DFT results

Crystal & Symmetry & Functional & Remark & Result & experiment \\
\hline
KNaMg2Sb2 & P4mm & r²SCAN+rVV10 & - & hole mass (in the ab plane) 0.40 m_e; hole mass (along c) 11 m_e & - \\
ordered Ba0.5Sr0.5Al2O4 & P-31m, #162 & r²SCAN shifted to the HSE06 gap & - & refractive index at long wavelengths 1.68; electronic permittivity 2.82; refractive index at 589 nm 1.70; birefringence at long wavelengths 0.004; birefringence at 589 nm 0.004; Abbe number 58 & - \\
germanium selenide (GeSe) & I4/m, #87 & r²SCAN+rVV10 shifted to the HSE06 gap & - & refractive index at 589 nm (across c) 3.93; refractive index at 589 nm (along c) 3.32 & GeSe (Pnma): refractive index 4.25 (at 589 nm) \\
Y3As2Se & P-3m1, #164 & DFT-r2SCAN & - & absorption of a small sphere in water (400 to 700 nm) 7.5 μm²/μm³; absorption of a small sphere in water (700 to 1350 nm) 19 μm²/μm³ & - \\
tetracobalt nitride (Co4N) & Pm-3m, #221 & DFT-r2SCAN & - & mean Bader charge (Co) 0.34 e; mean Bader charge (N) -1.38 e & - \\
Li4MnFe3(BO3)4 & P1, #1 & r²SCAN+U & - & mean electron mass 1.20 m_e & - \\
Mg3CuAl3Si2 & P-62m & DFT-r2SCAN & - & plasma frequency 4.45 eV; rms Fermi velocity 6.53 ×10⁵ m/s; resistivity times mean free path 17.4 ×10⁻¹⁶ Ω m²; lowest plasma frequency 4.39 eV; highest plasma frequency 4.56 eV; resistivity times mean free path along best axis 16.9 ×10⁻¹⁶ Ω m² & - \\
intermetallic VMoRh & P4/nmm, #129 & DFT-r2SCAN & metallic, and in good metals electrons carry most of the heat & bulk over shear modulus 2.63; longitudinal sound speed 6.07 km/s; transverse sound speed 3.05 km/s; mean sound speed 3.42 km/s; Debye temperature 419 K; minimum lattice thermal conductivity 1.1 W/(m K) & - \\
CaAg(SeO4)2 & C2/m & r²SCAN shifted to the HSE06 gap & - & refractive index at 589 nm (at 14° from c) 1.93; refractive index at 589 nm (at 43° from b) 2.20; refractive index at 589 nm (at 46° from a) 2.28 & - \\
intermetallic Ba4SrGaAl5 & P-6m2, #187 & DFT-r2SCAN & - & net moment 0.00 μB/atom & - \\
BiNiTaO6 & P42nm & r²SCAN+U & - & volume 12.0 Å³/atom & - \\
cobalt nickel indium carbide (Co2NiInC) & P4/mmm, #123 & DFT-r2SCAN & - & electrons per atom (filled shells, In 5p) 2.4; band centre from the Fermi level (filled shells, In 5p) -4.15 eV; electrons per atom (filled shells, C 2p) 3.5; band centre from the Fermi level (filled shells, C 2p) -5.64 eV & - \\
TiCu2Si2 & I4/mmm & DFT-r2SCAN & - & mean Bader basin volume (Ti) 11.0 Å³; mean Bader basin volume (Cu) 12.3 Å³; mean Bader basin volume (Si) 15.7 Å³ & - \\
intermetallic VFeCoPt & Pmmm, #47 & DFT-r2SCAN & - & magnetisation 0.43 T; spin polarisation at Fermi level -87 % & - \\
glycine silver nitrate (C2H5AgN2O5) & P2_1/c, #14 & r²SCAN+rVV10 & - & mean Bader basin volume (Ag) 18.9 Å³; mean Bader basin volume (C) 5.9 Å³; mean Bader basin volume (O) 14.0 Å³; mean Bader basin volume (N) 8.8 Å³; mean Bader basin volume (H) 3.4 Å³ & - \\
intermetallic Mg2IrGa6 & P-3m1, #164 & DFT-r2SCAN & - & interband ε2 (0.5 eV) 60; interband ε2 (0.75 eV) 55; interband ε2 (1 eV) 46; interband ε2 (1.25 eV) 41; interband ε2 (1.5 eV) 44; interband ε2 (2 eV) 23 & - \\
rubidium scandium hafnium telluride (Rb2Sc2HfTe6) & C2/m, #12 & r²SCAN shifted to the HSE06 gap + SOC & - & refractive index at long wavelengths 2.78; electronic permittivity 7.73; refractive index at 589 nm 3.53; birefringence at long wavelengths 0.447; birefringence at 589 nm 1.007; onset of direct absorption at 1 per μm 1.45 eV & - \\
chromium iron boride (CrFeB3) & Cmcm, #63 & DFT-r2SCAN & - & field gradient Vzz (Cr) 2.62 ×10²¹ V/m²; field gradient's asymmetry (Cr) 0.41; quadrupole coupling size (Cr) 9.51 MHz; highest NQR line (Cr) 4.89 MHz; field gradient Vzz (Fe) -4.94 ×10²¹ V/m²; field gradient's asymmetry (Fe) 0.01 & - \\
ZnTcF6 & P-31c & r²SCAN shifted to the HSE06 gap & - & onset of direct absorption at 1 per μm 4.49 eV; theoretical onset above band gap 0.10 eV; onset of direct absorption at 10 per μm 6.54 eV; direct absorption at 589 nm 0.00 per μm; efficiency of an ideal solar cell 0.5 μm thick by direct absorption 0.0 % & - \\
MgCuGe & I4/mmm & DFT-r2SCAN & - & quadrupole coupling size (Cu) 6.00 MHz; highest NQR line (Cu) 3.01 MHz; field gradient Vzz (Ge) 2.39 ×10²¹ V/m²; field gradient's asymmetry (Ge) 0.00; quadrupole coupling size (Ge) 11.3 MHz; highest NQR line (Ge) 1.88 MHz & - \\
francium sodium vanadium chloride (Fr2NaVCl6) & Fm-3m, #225 & r²SCAN+U+rVV10 & - & energy above hull 0.0 meV/atom; density 4.39 g/cm³; formation energy with spin-orbit coupling -1.993 eV/atom & - \\
TlCaTiBr6 & C2/c & r²SCAN+U+rVV10 & - & effective density of valence states at 300 K 2e+20 per cm³; distance to the next valence band of its spin 0.00 eV; distance to the valence top of the other spin 0.43 eV & - \\
magnesium nickel arsenide (MgNiAs) & R-3m, #166 & DFT-r2SCAN & - & field gradient Vzz (Mg) -0.25 ×10²¹ V/m²; field gradient's asymmetry (Mg) 0.00; quadrupole coupling size (Mg) 1.21 MHz; highest NQR line (Mg) 0.362 MHz; field gradient Vzz (Ni) -1.88 ×10²¹ V/m²; field gradient's asymmetry (Ni) 0.00 & - \\
NdCuOTe & P4/nmm, #129 & r²SCAN shifted to the HSE06 gap & - & refractive index at 589 nm (across c) 3.05; refractive index at 589 nm (along c) 2.94 & - \\